Computed values

Q: What does LDA give for a neutral Li interstitial in zinc-blende GeC (F-43m) (32-atom cell) (remark: doubtful)?
A: The total spin moment per cell is 0.001 μ_B and the largest atomic spin magnetic moment is 0.000 μ_B.